Crystal	Space group	System	Functional	Result
Co2Ga3Ni (110)	#123	5.9 Å film	DFT (r2SCAN)	average distance from each atom to its closest neighbor 2.437 Å; vertical distance between the film's topmost and bottommost nuclei 4.217 Å; smallest interatomic separation 2.392 Å
C5Ta2WZr2 (100)	#12	18.4 Å film	DFT (r2SCAN)	average distance from each atom to its closest neighbor 2.155 Å; vertical distance between the film's topmost and bottommost nuclei 17.21 Å; smallest interatomic separation 1.885 Å
PtNb2S4Se2	C2/m	sheet, 1 layer	r2SCAN+D3(BJ)	average distance from each atom to its closest neighbor 2.425 Å; out-of-plane distance between the outermost atoms 3.534 Å; cell parameter a 3.318 Å; length of lattice vector b 18.36 Å
Co5TaTi6 (001)	#71	6.3 Å film	DFT-PBEsol	average distance from each atom to its closest neighbor 2.488 Å; vertical distance between the film's topmost and bottommost nuclei 4.326 Å; smallest interatomic separation 2.373 Å
RbLiCd3O4	Cm	(010) surface, 5.5 Å film	DFT-PBEsol	average distance from each atom to its closest neighbor 2.108 Å; vertical distance between the film's topmost and bottommost nuclei 3.809 Å; smallest interatomic separation 1.913 Å
Hf5Ru6Zr (010)	#65	13.6 Å film	DFT (r2SCAN)	average distance from each atom to its closest neighbor 2.738 Å; vertical distance between the film's topmost and bottommost nuclei 11.50 Å; smallest interatomic separation 2.634 Å
Cd2S2TeZn (010)	#8	8.3 Å film	hybrid DFT (HSE06)	average distance from each atom to its closest neighbor 2.430 Å; vertical distance between the film's topmost and bottommost nuclei 7.196 Å; smallest interatomic separation 2.274 Å
TaNbAu2	Cmm2	(010) surface, 8.4 Å film	DFT (r2SCAN)	average distance from each atom to its closest neighbor 2.815 Å; vertical distance between the film's topmost and bottommost nuclei 6.552 Å; smallest interatomic separation 2.767 Å
Y5RuCu4	-	(110) film, about 7 Å thick, with Au for the outermost Cu	DFT-PBEsol	average distance from each atom to its closest neighbor 2.892 Å; out-of-plane distance between the outermost atoms 5.080 Å; distance from a substituent to the closest unsubstituted atom of the slab 2.869 Å
Bi2Ir (110)	#12	7.8 Å film	DFT-PBEsol	average distance from each atom to its closest neighbor 2.685 Å; vertical distance between the film's topmost and bottommost nuclei 6.691 Å; smallest interatomic separation 2.651 Å
AlGaN2 (11-20)	#156	6.3 Å film	DFT (r2SCAN)	average distance from each atom to its closest neighbor 1.842 Å; vertical distance between the film's topmost and bottommost nuclei 4.847 Å; smallest interatomic separation 1.772 Å
Ir2Rh	-	(001) film, about 11 Å thick, with Co for the outermost Rh	DFT-PBEsol	average distance from each atom to its closest neighbor 2.593 Å; out-of-plane distance between the outermost atoms 9.287 Å; distance from a substituent to the closest unsubstituted atom of the slab 2.522 Å
HgMgS4Zn2 (11-20)	#160	9.8 Å film	hybrid DFT (HSE06)	average distance from each atom to its closest neighbor 2.352 Å; vertical distance between the film's topmost and bottommost nuclei 8.585 Å; smallest interatomic separation 2.247 Å
CuY3 (110)	#123	9.8 Å film	DFT (r2SCAN)	average distance from each atom to its closest neighbor 2.954 Å; vertical distance between the film's topmost and bottommost nuclei 7.290 Å; smallest interatomic separation 2.814 Å
IrSnTe4 (010)	#12	8.2 Å film	DFT-PBEsol	average distance from each atom to its closest neighbor 2.635 Å; vertical distance between the film's topmost and bottommost nuclei 6.220 Å; smallest interatomic separation 2.522 Å
AlNbRh2	-	(110) film, about 8 Å thick, with Sn for the outermost Al	DFT-PBEsol	average distance from each atom to its closest neighbor 2.590 Å; out-of-plane distance between the outermost atoms 7.109 Å; distance from a substituent to the closest unsubstituted atom of the slab 2.679 Å
PtNi2Ag3O6	C2/m	(010) surface, 13.5 Å film	DFT (r2SCAN)	average distance from each atom to its closest neighbor 1.989 Å; vertical distance between the film's topmost and bottommost nuclei 11.95 Å; smallest interatomic separation 1.910 Å
ScHfTaO6	P42nm	(100) surface, 7.2 Å film	hybrid DFT (HSE06)	average distance from each atom to its closest neighbor 1.949 Å; vertical distance between the film's topmost and bottommost nuclei 6.829 Å; smallest interatomic separation 1.853 Å
YPdBi2	P4/nmm	(101) surface, 8.2 Å film	DFT (r2SCAN)	average distance from each atom to its closest neighbor 2.875 Å; vertical distance between the film's topmost and bottommost nuclei 8.074 Å; smallest interatomic separation 2.708 Å
InNi2Zr2 (100)	#65	7.8 Å film	DFT (r2SCAN)	average distance from each atom to its closest neighbor 2.532 Å; vertical distance between the film's topmost and bottommost nuclei 5.887 Å; smallest interatomic separation 2.427 Å
LaScNiS3	P21/m	(010) surface, 5.6 Å film	DFT (r2SCAN)	average distance from each atom to its closest neighbor 2.380 Å; vertical distance between the film's topmost and bottommost nuclei 4.668 Å; smallest interatomic separation 2.171 Å
SnGeS2Se2	P21/m	sheet, 1 layer	r2SCAN+rVV10	average distance from each atom to its closest neighbor 2.509 Å; out-of-plane distance between the outermost atoms 2.990 Å; cell parameter a 3.622 Å; length of lattice vector b 6.284 Å
Hf2ZrS3Se3	P31m	sheet, 3 layers	HSE06+D3	average distance from each atom to its closest neighbor 2.578 Å; out-of-plane distance between the outermost atoms 15.29 Å; average spacing between adjacent layers 6.148 Å
AsCSc3 (100)	#63	3.5 Å film	DFT (r2SCAN)	average distance from each atom to its closest neighbor 2.205 Å; vertical distance between the film's topmost and bottommost nuclei 2.391 Å; smallest interatomic separation 2.026 Å